Simulation summary

r2SCAN+SOC predicts that Nb4O5 (space group P42/nmc) has a density of states within about 0.4 eV of the Fermi level of 0.292 states/eV per atom.
RPA@r2SCAN predicts that VW3B8 (space group P6/mmm) has an energy of mixing from VB2 and WB2 in the P6/mmm structure of 5.711 meV/atom.
LDA gives molybdenum at the magnesium position (11-fold site) in beta′-Mg9Si5 (substitution level 1/18) (remark: doubtful: it includes the strain energy of another functional's geometry) a substitution energy of 1.39 eV.
HSE06 gives CsRbPb2Br6 (space group P4/mmm) a density of 4.381 g/cm³, a mean distance to the nearest neighbour of 3.221 Å, a mean distance from Cs to its 12 nearest neighbours of 4.219 Å and a mean distance from Rb to its 12 nearest neighbours of 4.198 Å.
MACE-MPA-0 (machine-learned potential) gives a neutral iridium-site vacancy in Ga9Ir2Y3 (space group C2/m) (28-atom cell, chemical potentials of the pure elements) a defect formation energy of 1.17 eV.
r2SCAN gives GaZnMg6 (space group Amm2) a density of states within about 0.4 eV of the Fermi level of 0.323 states/eV per atom.
rev-vdW-DF2 gives neutral antisite palladium on the lanthanum sublattice in Al4PdIr3La2 (space group P-4m2) (40-atom cell, chemical potentials of the pure elements) (remark: doubtful: it includes the strain energy of another functional's geometry) a defect formation energy of 2.36 eV.
PBEsol gives the (110) face of L21 AlCo2Mn (8.0 Å thick) a surface energy of 2.73 J/m2.
HSE06 predicts that Zn substituting for Ga (4-fold site) in La2Pd4Ga3Si (space group C222) (1 in 9) has a density of states within about 0.4 eV of the Fermi level of 0.449 states/eV per atom.
HSE06 gives the (110) surface of Sc3Rh (space group Pnma) (7.8 Å film) a density of states within about 0.2 eV of the Fermi level of 0.837 states/eV per atom.
r2SCAN+D3(BJ) gives phosphorus at the sulfur position (next to 1 Mo and 2 Re) in ReMo2NbS8 (space group Pmm2) (substitution level 1/16) a substitution energy of 0.37 eV.
r2SCAN predicts that a neutral nitrogen-site vacancy (site 4 of 6) in Y2Mg3Si3N8 (space group Pm) (32-atom supercell) has a mean outward shift of the defect site's first shell of neighbours of 0.059 Å and a largest shift of a host atom of 0.185 Å.
vdW-DF-C09 gives Hf3Pd4Si4 (space group Immm) a density of states within about 0.4 eV of the Fermi level of 0.334 states/eV per atom.
PBEsol predicts that gallium at the lead position in β-PbO2 (substitution level 1/8) has a substitution energy of -0.48 eV.
PBEsol gives ordered In2Te0.5S0.5 (space group C2/m) a volume of 26.5 Å³/atom.
r2SCAN predicts that Ir3Ca5S4O8 (space group Amm2) (remark: doubtful) has an energy of formation of -1.69 eV/atom.
HSE06 gives Al4PdPt3Sr2 (space group P-4m2) a density of states within about 0.4 eV of the Fermi level of 0.394 states/eV per atom.
HISS gives Ti2NbMo3 (space group Amm2) a density of states within about 0.2 eV of the Fermi level of 0.611 states/eV per atom.
N12 predicts that Hg substituting for Ga (14-fold site) in Ir3PtGa4 (space group P4/mmm) (1 in 16) (remark: doubtful: it includes the strain energy of another functional's geometry) has a substitution energy of 2.50 eV.
HISS gives a (110) film of AlPdZr2 (approximately 11 Å thick, with Si on the outermost Al sites) a work function of 3.57 eV.
HSE06 predicts that CuMnBiSe3 (space group P21/m) (remark: not the ground state) has a shortest distance between two atoms of 2.442 Å.
PET-MAD-S 1.6 (machine-learned potential) predicts that Rb2CaBr4 (space group C2/m) has a lowest optical phonon at the zone centre (negative if imaginary) of 42.58 cm⁻¹.
PBEsol gives Mn2ZrB2 (space group I4/mmm) a density of states within about 0.2 eV of the Fermi level of 0.749 states/eV per atom, a spin polarisation near the Fermi level of 51.94 %, a shear modulus (Hill average) of 102.6 GPa, a Young's modulus (Hill average) of 270.6 GPa, an elastic constant C11 of 316.7 GPa and an elastic constant C12 of 277.9 GPa.
PET-MAD-S 1.6 (machine-learned potential) predicts that palladium at the platinum position in ZnPtSr (space group Pnma) (substitution level 1/8) has a substitution energy of 0.58 eV.